Simulation summary

DFT (LDA) gives intermetallic FePd6Cu in P4/mmm an elastic constant C13 of 190.0 GPa, an elastic constant C33 of 279.1 GPa, an elastic constant C44 of 105.7 GPa, a largest spin moment on one atom of 3.163 μB, a magnetocrystalline anisotropy (positive for an easy axis) of -0.008 meV/atom and a magnetocrystalline anisotropy per volume (positive for an easy axis) of -0.097 MJ/m³. DFT-r2SCAN gives NbAu3S3Se in R3m (on the lattice of Ag3NbS3Se) an elastic constant C13 of 18.01 GPa, an elastic constant C33 of 45.08 GPa, an elastic constant C44 of 21.05 GPa, a Poisson's ratio (Hill average) of 0.236, a longitudinal speed of sound in a polycrystal of 2.828 km/s and a transverse speed of sound in a polycrystal of 1.662 km/s. DFT-r2SCAN predicts that MgGe2 (magnesium germanide) in R-3m has an elastic constant C13 of 37.00 GPa, an elastic constant C33 of 98.25 GPa, an elastic constant C44 of 24.41 GPa, a Poisson's ratio (Hill average) of 0.272, a longitudinal speed of sound in a polycrystal of 4.779 km/s and a transverse speed of sound in a polycrystal of 2.675 km/s. DFT-PBEsol predicts that Ni2SnSb (nickel tin antimonide) in P-6m2 has an elastic constant C13 of 96.38 GPa, an elastic constant C33 of 201.3 GPa, an elastic constant C44 of 85.10 GPa, a Poisson's ratio (Hill average) of 0.307, a longitudinal speed of sound in a polycrystal of 4.859 km/s and a transverse speed of sound in a polycrystal of 2.565 km/s. DFT-PBEsol gives Cs2Rb2HgSb2 (cesium rubidium mercury antimonide) in R-3m an elastic constant C13 of 6.54 GPa, an elastic constant C33 of 28.87 GPa, an elastic constant C44 of 2.46 GPa, a Poisson's ratio (Hill average) of 0.326, a longitudinal speed of sound in a polycrystal of 2.070 km/s and a transverse speed of sound in a polycrystal of 1.052 km/s. DFT-r2SCAN gives intermetallic CoPtCu2Al4 in P4mm (remark: doubtful: it relaxed to a cell whose proportions differ from the given one's by over 8%) an elastic constant C13 of 133.4 GPa, an elastic constant C33 of 224.8 GPa, an elastic constant C44 of 110.4 GPa, a largest spin moment on one atom of 1.018 μB, an orbital moment of the most magnetic element of 0.027 μB and a Poisson's ratio (Hill average) of 0.331. rev-vdW-DF2 gives Sb2S2Se in R-3m an elastic constant C13 of 20.89 GPa, an elastic constant C33 of 39.40 GPa, an elastic constant C44 of 24.22 GPa and a Poisson's ratio (Hill average) of 0.238. DFT-r2SCAN predicts that NbCo4Ge3 (niobium cobalt germanide) in I4/mmm (remark: doubtful: it relaxed to a cell whose proportions differ from the given one's by over 8%) has an elastic constant C13 of 155.1 GPa, an elastic constant C33 of 271.8 GPa, an elastic constant C44 of 33.66 GPa, a largest spin moment on one atom of 1.234 μB, a Poisson's ratio (Hill average) of 0.383 and a longitudinal speed of sound in a polycrystal of 5.266 km/s. DFT-r2SCAN gives intermetallic MgTi3Cu4 in R-3m an elastic constant C13 of 70.49 GPa, an elastic constant C33 of 224.7 GPa, an elastic constant C44 of 40.81 GPa, a largest spin moment on one atom of 0.874 μB, a Poisson's ratio (Hill average) of 0.335 and a longitudinal speed of sound in a polycrystal of 5.493 km/s. DFT-r2SCAN gives UPSe in P4/nmm an elastic constant C13 of 58.11 GPa, an elastic constant C33 of 120.1 GPa, an elastic constant C44 of 47.23 GPa, a largest spin moment on one atom of 2.280 μB, a Poisson's ratio (Hill average) of 0.253 and a longitudinal speed of sound in a polycrystal of 4.170 km/s. In experiments on it, the ordered moment is 1.4 μB (ZrSiS type, for U). DFT (LDA) predicts that intermetallic Co4PdCu in P-6 has an elastic constant C13 of 152.4 GPa, an elastic constant C33 of 416.3 GPa, an elastic constant C44 of 80.42 GPa, a largest spin moment on one atom of 1.683 μB, a magnetocrystalline anisotropy (positive for an easy axis) of 0.042 meV/atom and a magnetocrystalline anisotropy per volume (positive for an easy axis) of 0.611 MJ/m³. DFT-PBEsol gives CrN2 (chromium nitride) in P-6m2 an elastic constant C13 of 163.6 GPa, an elastic constant C33 of 1229 GPa, an elastic constant C44 of 265.0 GPa, a Poisson's ratio (Hill average) of 0.206, a longitudinal speed of sound in a polycrystal of 10.98 km/s and a transverse speed of sound in a polycrystal of 6.679 km/s.